{"formula": "tetragonal PtPd3Ni4(100) surface", "sg": "I4/mmm, tetragonal", "case": "t_film = 7.5 Å", "xc": "r2SCAN", "mean nearest-neighbour (NN) spacing [angstrom]": 2.550, "z_max − z_min of the slab's atomic positions [angstrom]": 5.974, "smallest interatomic separation [angstrom]": 2.493}
{"formula": "Ca2Ag", "case": "(10-10) film, thickness of about 7 Å, with substitution of the outermost Ca by Sr", "xc": "PBEsol", "mean nearest-neighbour (NN) spacing [angstrom]": 3.033, "thickness excluding van der Waals radii [angstrom]": 6.063, "nearest-neighbour distance from a substitution site to the rest of the slab [angstrom]": 3.160}